First-principles data

Formula, Symmetry, Case, Theory, Remark, Result
SiCN2H5BrCl2, "Pmm2, orthorhombic", 1 GPa, r2SCAN, -, computed smallest direct gap 1.254 eV
ZnK4AsP, "R3m, rhombohedral", uniaxial strain ε = +3% along [11-20], r2SCAN, -, lattice constant a 5.692 Å; lattice constant c 26.39 Å; density 2.164 g/cm³; mean distance to the nearest neighbour 2.854 Å; shortest distance from Zn to its first shell of neighbours 2.192 Å; longest distance from Zn to its first shell of neighbours 2.289 Å
ZnNa2Br4, "Pnma, orthorhombic", biaxially strained by -1.6% in the (001) plane, PBEsol, -, electron effective mass 0.35 m_e
B2 MoW, -, uniaxial strain ε = -1.5% along [111], EAM (force field), without LO-TO splitting, highest zone-center phonon 212 cm-1
hcp niobium metal, -, -, PBE, -, density of states within about 0.2 eV of the Fermi level 1.409 states/eV per atom; mean Fermi velocity 4.704 10⁵ m/s; energy relative to the bcc structure 295.9 meV/atom
Zr2PbBaO6, "Amm2, orthorhombic", biaxially strained by -1.2% in the (001) plane, HSE06@PBE, -, computed smallest direct gap 5.012 eV
ZrSi2O6, C222, -2% uniaxial strain along [100], rigid-ion Morse (force field), -, "energy relative to the unstrained cell 2.069 meV/atom; uniaxial stress, positive in tension -1.842 GPa"
Hf2N2O, "C2/c, monoclinic", biaxially strained by -3% in the (001) plane, HSE06, -, computed smallest direct gap 3.274 eV
ZnHgS2, "P3m1, trigonal", biaxially strained by -1% in the (10-10) plane, PBE+D3(BJ), without LO-TO splitting, highest zone-center phonon 336 cm-1
CoPtSrAs2, "P21/c, monoclinic", -, PBE, -, lattice constant a 9.676 Å; lattice constant b 4.380 Å; lattice constant c 8.726 Å; β of the conventional cell 90.50 °
Mg6As3P, "R-3m, rhombohedral", -, LDA, -, computed band gap 0.52 eV
Nb4C3, "R3m, rhombohedral", -, PBEsol, -, computed band gap 0.00 eV